DFT results

CSi2 (space group C2/m, monoclinic)
functional: DFT-PBE
average nearest-neighbor distance at the 4-coordinate C site: 1.856 angstrom